{"formula": "Ir8Li3CuGe4", "sg": "I4/mmm", "xc": "optB88-vdW", "remark": "doubtful: it includes the strain energy of another functional's geometry", "formation energy [eV per atom]": -0.10}
{"formula": "Sr3Al3Ge2TaO14", "sg": "P321", "xc": "WC", "remark": "doubtful: it includes the strain energy of another functional's geometry", "formation energy [eV per atom]": -2.82}
{"formula": "orthorhombic silver aluminate", "xc": "LAK", "remark": "doubtful: it includes the strain energy of another functional's geometry", "formation energy [eV per atom]": -2.23}
{"formula": "InCrFBrCl", "sg": "Pmm2", "case": "spins ferromagnetic", "xc": "SOGGA", "remark": "doubtful: it includes the strain energy of another functional's geometry", "formation energy [eV per atom]": -1.13}
{"formula": "Ti3Co4", "sg": "I4/mmm", "xc": "GAM", "formation energy [eV per atom]": -0.08}
{"formula": "Sr3HfSnO7", "sg": "I4mm", "xc": "GGA-PBEsol", "formation energy [eV per atom]": -2.90}
{"formula": "In4NSb3", "sg": "I222", "xc": "PET-OMat-S (machine-learned potential)", "formation energy [eV per atom]": 0.23}
{"formula": "BaSb3", "sg": "P21/c", "xc": "DFT-LDA", "formation energy [eV per atom]": -0.48}
{"formula": "Ag2HfSO6", "sg": "R3", "xc": "HSE", "formation energy [eV per atom]": -1.38}
{"formula": "Ni6CoSi7", "sg": "P4/mmm", "xc": "GGA-PBEsol", "formation energy [eV per atom]": -0.40}
{"formula": "Ga4N3F3", "sg": "Cm", "xc": "DFT-LDA", "remark": "doubtful: it includes the strain energy of another functional's geometry", "formation energy [eV per atom]": -1.31}
{"formula": "ScPt5Sb", "sg": "P4/mmm", "xc": "MACE-MPA-0 (machine-learned potential)", "formation energy [eV per atom]": -0.76}
{"formula": "SrZn5", "sg": "F-43m", "xc": "HSE", "formation energy [eV per atom]": -0.04}
{"formula": "Mo4ZrSTe9", "sg": "Cm", "xc": "HSE", "remark": "doubtful: it includes the strain energy of another functional's geometry", "formation energy [eV per atom]": -0.45}
{"formula": "TiMoS2Te2", "sg": "P3m1", "xc": "SCAN", "remark": "doubtful: it includes the strain energy of another functional's geometry", "formation energy [eV per atom]": -0.78}
{"formula": "tetrarooseveltite (bismuth arsenate)", "xc": "HSE", "formation energy [eV per atom]": -1.33, "expt.": "BiAsO4 (phase not stated): formation enthalpy -795.21 kJ/mol, or -1.3736 eV/atom (298.15 K)"}
{"formula": "Mg5Y", "sg": "C2/m", "xc": "BEEF-vdW", "formation energy [eV per atom]": -0.02}
{"formula": "Mg5BeNiS8", "sg": "Immm", "xc": "HSE", "formation energy [eV per atom]": -1.14}
{"formula": "perovskite Ti3AlC", "xc": "RPA@r²SCAN", "formation energy [eV per atom]": -0.62}
{"formula": "TiNb4Mo", "sg": "F-43m", "xc": "RPA@r²SCAN", "formation energy [eV per atom]": 0.26}
{"formula": "BaPdSe2O6", "sg": "C2/c", "xc": "WC", "remark": "doubtful: it includes the strain energy of another functional's geometry", "formation energy [eV per atom]": -1.30}
{"formula": "Sc5Si4", "sg": "C2/m", "xc": "GGA-PBEsol", "formation energy [eV per atom]": -0.82}
{"formula": "Hf5Ta", "sg": "P-62m", "xc": "WC", "remark": "doubtful: it includes the strain energy of another functional's geometry", "formation energy [eV per atom]": 0.09}
{"formula": "BeHg3S4", "sg": "P-43m", "xc": "r²SCAN", "remark": "doubtful: two programs disagree under PBEsol", "formation energy [eV per atom]": -0.41}
{"formula": "KMgCuSe2", "sg": "P2/c", "xc": "r²SCAN", "remark": "doubtful: it includes the strain energy of another functional's geometry", "formation energy [eV per atom]": -1.07}
{"formula": "C6Cl4F8N2O6", "sg": "P-1", "xc": "HSE06+D3(BJ)", "formation energy [eV per atom]": -0.80}
{"formula": "SrMg5Te6", "sg": "C2/m", "xc": "PET-MAD-S 1.6 (machine-learned potential)", "formation energy [eV per atom]": -1.16}
{"formula": "Pd6CoAl2", "sg": "Fmmm", "xc": "r²SCAN+rVV10", "remark": "not the ground state", "formation energy [eV per atom]": -0.55}
{"formula": "Ba3Tl2O6", "sg": "I4/mmm", "xc": "r²SCAN", "formation energy [eV per atom]": -1.98}
{"formula": "Hf2ZrSe6", "sg": "R-3", "xc": "DFT-LDA", "remark": "doubtful: it includes the strain energy of another functional's geometry", "formation energy [eV per atom]": -1.33}
{"formula": "VAlF5", "sg": "Immm", "xc": "mBEEF", "remark": "doubtful: it includes the strain energy of another functional's geometry", "formation energy [eV per atom]": -3.48}
{"formula": "Li2CN2", "sg": "I4/mmm", "xc": "GGA-PBEsol", "formation energy [eV per atom]": -0.73}